Calculated properties

At the r2SCAN meta-GGA level, Rb3LuBrCl5 [P1] shows a mean distance from Br to its nearest neighbour of 2.785 Å.
At the DFT (PBEsol) level, triclinic Tl<sub>2</sub>In<sub>2</sub>Br<sub>5</sub>Cl [P1, #1] shows a mean distance from Br to its nearest neighbour of 2.696 Å.